Q: What does scalar-relativistic LDA give for the fluorine–lead neutral-atom pair in isolation (lowest state found, E(AB) − E(A) − E(B)) (remark: not checked against measurements)?
A: The interaction energy (0.25 Å apart) is 7145.5 eV, the interaction energy (0.3 Å apart) is 4603.4 eV, the interaction energy (0.35 Å apart) is 3106.5 eV, the interaction energy (0.4 Å apart) is 2179.6 eV, the interaction energy (0.45 Å apart) is 1569.8 eV and the interaction energy (0.5 Å apart) is 1149.0 eV.

Q: What does scalar-relativistic ωB97M-V give for an isolated pair of neutral C and Lu atoms (lowest electronic state found, relative to the separate atoms) (remark: not checked against measurements)?
A: The interaction energy (0.5 Å apart) is 648.5 eV, the interaction energy (0.6 Å apart) is 361.2 eV, the interaction energy (0.7 Å apart) is 207.3 eV, the interaction energy (0.8 Å apart) is 119.1 eV, the interaction energy (0.9 Å apart) is 68.30 eV and the interaction energy (1 Å apart) is 39.21 eV.

Q: What does scalar-relativistic ωB97M-V give for an isolated pair of neutral Cu and Zr atoms (lowest electronic state found, relative to the separate atoms) (remark: not checked against measurements)?
A: The interaction energy (2 Å apart) is -0.014 eV and the interaction energy (2.2 Å apart) is -1.074 eV.

Q: What does scalar-relativistic PBE0 give for the potassium–zirconium neutral-atom pair in isolation (lowest state found, E(AB) − E(A) − E(B)) (remark: not checked against measurements)?
A: The interaction energy (0.25 Å apart) is 8203.3 eV, the interaction energy (0.3 Å apart) is 5400.3 eV, the interaction energy (0.35 Å apart) is 3768.8 eV, the interaction energy (0.4 Å apart) is 2633.2 eV, the interaction energy (0.45 Å apart) is 1871.5 eV and the interaction energy (0.5 Å apart) is 1373.9 eV.

Task: estimate the scalar-relativistic MP2 result for an isolated pair of neutral C and Ti atoms (lowest electronic state found, relative to the separate atoms) (remark: not checked against measurements).
Answer: interaction energy (0.35 Å apart) 842.6 eV, interaction energy (0.4 Å apart) 607.3 eV, interaction energy (0.45 Å apart) 451.8 eV, interaction energy (0.5 Å apart) 341.5 eV, interaction energy (0.6 Å apart) 193.1 eV and interaction energy (0.7 Å apart) 106.5 eV

Q: What does scalar-relativistic CCSD(T) give for the hydrogen–boron neutral-atom pair in isolation (lowest state found, E(AB) − E(A) − E(B)) (remark: not checked against measurements)?
A: The interaction energy (0.05 Å apart) is 1125.8 eV, the interaction energy (0.07 Å apart) is 733.5 eV, the interaction energy (0.1 Å apart) is 452.9 eV, the interaction energy (0.125 Å apart) is 330.1 eV, the interaction energy (0.15 Å apart) is 252.8 eV and the interaction energy (0.2 Å apart) is 162.7 eV.

Task: estimate the scalar-relativistic MP2 result for an isolated pair of neutral C and Ag atoms (lowest electronic state found, relative to the separate atoms) (remark: not checked against measurements).
Answer: interaction energy (1.6 Å apart) -0.193 eV and interaction energy (1.8 Å apart) -1.386 eV

Q: What does scalar-relativistic LDA give for the barium–rhenium neutral-atom pair in isolation (lowest state found, E(AB) − E(A) − E(B)) (remark: not checked against measurements; lacks spin-orbit coupling, which matters here)?
A: The interaction energy (2 Å apart) is -0.129 eV, the interaction energy (2.2 Å apart) is -2.036 eV and the interaction energy (2.4 Å apart) is -2.440 eV.

Q: What does scalar-relativistic CCSD(T) give for an isolated pair of neutral Li and V atoms (lowest electronic state found, relative to the separate atoms) (remark: not checked against measurements)?
A: The interaction energy (0.07 Å apart) is 8782.5 eV, the interaction energy (0.1 Å apart) is 5199.1 eV, the interaction energy (0.125 Å apart) is 3667.2 eV, the interaction energy (0.15 Å apart) is 2722.6 eV, the interaction energy (0.2 Å apart) is 1639.6 eV and the interaction energy (0.25 Å apart) is 1048.0 eV.

Task: estimate the scalar-relativistic CCSD(T) result for the manganese–rubidium neutral-atom pair in isolation (lowest state found, E(AB) − E(A) − E(B)) (remark: not checked against measurements).
Answer: interaction energy (3.5 Å apart) -0.017 eV

Task: estimate the scalar-relativistic LDA result for the calcium–niobium neutral-atom pair in isolation (lowest state found, E(AB) − E(A) − E(B)) (remark: not checked against measurements).
Answer: interaction energy (1.2 Å apart) 50.34 eV, interaction energy (1.3 Å apart) 32.27 eV, interaction energy (1.4 Å apart) 20.26 eV, interaction energy (1.5 Å apart) 12.31 eV, interaction energy (1.6 Å apart) 7.127 eV and interaction energy (1.8 Å apart) 1.676 eV

Task: estimate the scalar-relativistic ωB97M-V result for the hydrogen–aluminum neutral-atom pair in isolation (lowest state found, E(AB) − E(A) − E(B)) (remark: not checked against measurements).
Answer: interaction energy (1.2 Å apart) -1.186 eV and interaction energy (1.3 Å apart) -2.176 eV

Q: What does scalar-relativistic ωB97M-V give for the silver–tantalum neutral-atom pair in isolation (lowest state found, E(AB) − E(A) − E(B)) (remark: not checked against measurements; lacks spin-orbit coupling, which matters here)?
A: The interaction energy (1.8 Å apart) is 6.713 eV, the interaction energy (2 Å apart) is 2.306 eV, the interaction energy (2.2 Å apart) is 0.168 eV and the interaction energy (2.4 Å apart) is -0.771 eV.

Task: estimate the scalar-relativistic MP2 result for the iron–krypton neutral-atom pair in isolation (lowest state found, E(AB) − E(A) − E(B)) (remark: not checked against measurements).
Answer: interaction energy (0.35 Å apart) 4283.7 eV, interaction energy (0.4 Å apart) 2924.0 eV, interaction energy (0.45 Å apart) 2075.4 eV, interaction energy (0.5 Å apart) 1522.9 eV, interaction energy (0.6 Å apart) 857.9 eV and interaction energy (0.7 Å apart) 504.6 eV

Task: estimate the scalar-relativistic Hartree-Fock result for the magnesium–cadmium neutral-atom pair in isolation (lowest state found, E(AB) − E(A) − E(B)) (remark: not checked against measurements).
Answer: interaction energy (0.5 Å apart) 1112.8 eV, interaction energy (0.6 Å apart) 635.6 eV, interaction energy (0.7 Å apart) 389.1 eV, interaction energy (0.8 Å apart) 250.7 eV, interaction energy (0.9 Å apart) 162.6 eV and interaction energy (1 Å apart) 104.6 eV

Task: estimate the scalar-relativistic MP2 result for the sulfur–tellurium neutral-atom pair in isolation (lowest state found, E(AB) − E(A) − E(B)) (remark: not checked against measurements).
Answer: interaction energy (1 Å apart) 143.2 eV, interaction energy (1.1 Å apart) 96.87 eV, interaction energy (1.2 Å apart) 65.18 eV, interaction energy (1.3 Å apart) 42.80 eV, interaction energy (1.4 Å apart) 26.97 eV and interaction energy (1.5 Å apart) 15.97 eV

Q: What does scalar-relativistic LDA give for an isolated pair of neutral Ge and Sb atoms (lowest electronic state found, relative to the separate atoms) (remark: not checked against measurements)?
A: The interaction energy (2.2 Å apart) is -3.507 eV.

Q: What does scalar-relativistic PBE0 give for an isolated pair of neutral Co and Ba atoms (lowest electronic state found, relative to the separate atoms) (remark: not checked against measurements)?
A: The interaction energy (1.3 Å apart) is 32.25 eV, the interaction energy (1.4 Å apart) is 19.22 eV, the interaction energy (1.5 Å apart) is 11.06 eV, the interaction energy (1.6 Å apart) is 6.036 eV, the interaction energy (1.8 Å apart) is 1.432 eV and the interaction energy (2 Å apart) is -0.044 eV.

Q: What does scalar-relativistic Hartree-Fock give for the scandium–tin neutral-atom pair in isolation (lowest state found, E(AB) − E(A) − E(B)) (remark: not checked against measurements)?
A: The interaction energy (2 Å apart) is 4.729 eV, the interaction energy (2.2 Å apart) is 1.749 eV and the interaction energy (2.4 Å apart) is 0.166 eV.

Q: What does scalar-relativistic Hartree-Fock give for the titanium–yttrium neutral-atom pair in isolation (lowest state found, E(AB) − E(A) − E(B)) (remark: not checked against measurements)?
A: The interaction energy (0.6 Å apart) is 861.7 eV, the interaction energy (0.7 Å apart) is 523.3 eV, the interaction energy (0.8 Å apart) is 322.7 eV, the interaction energy (0.9 Å apart) is 202.0 eV, the interaction energy (1 Å apart) is 130.6 eV and the interaction energy (1.1 Å apart) is 85.72 eV.

Task: estimate the scalar-relativistic MP2 result for an isolated pair of neutral Ga and Y atoms (lowest electronic state found, relative to the separate atoms) (remark: not checked against measurements).
Answer: interaction energy (0.9 Å apart) 215.0 eV, interaction energy (1 Å apart) 138.9 eV, interaction energy (1.1 Å apart) 91.30 eV, interaction energy (1.2 Å apart) 60.45 eV, interaction energy (1.3 Å apart) 40.20 eV and interaction energy (1.4 Å apart) 26.86 eV

Q: What does scalar-relativistic CCSD(T) give for the tungsten–thallium neutral-atom pair in isolation (lowest state found, E(AB) − E(A) − E(B)) (remark: not checked against measurements)?
A: The interaction energy (0.9 Å apart) is 547.1 eV, the interaction energy (1 Å apart) is 339.3 eV and the interaction energy (1.1 Å apart) is 216.1 eV.

Task: estimate the scalar-relativistic CCSD(T) result for the technetium–bismuth neutral-atom pair in isolation (lowest state found, E(AB) − E(A) − E(B)) (remark: not checked against measurements).
Answer: interaction energy (1.1 Å apart) 202.4 eV

Q: What does scalar-relativistic CCSD(T) give for an isolated pair of neutral Si and Nb atoms (lowest electronic state found, relative to the separate atoms) (remark: not checked against measurements)?
A: The interaction energy (0.6 Å apart) is 629.2 eV, the interaction energy (0.7 Å apart) is 385.9 eV, the interaction energy (0.8 Å apart) is 250.8 eV, the interaction energy (0.9 Å apart) is 165.4 eV, the interaction energy (1 Å apart) is 107.3 eV and the interaction energy (1.1 Å apart) is 68.59 eV.